First-principles data

LiZn$_2$AlS$_4$ (P$\bar{4}$2m) was studied in r²SCAN, where its formation enthalpy equals -1.2 eV per atom. NaFeS$_2$ (P1) was studied in r²SCAN, where its formation enthalpy equals -0.9 eV per atom. Within r²SCAN, Ni$_5$Be$_2$Al (P4/mmm) is found to have a formation enthalpy of -0.4 eV per atom. LiGaSiS$_4$ (I$\bar{4}$) was studied in r²SCAN, where its formation enthalpy equals -1.0 eV per atom.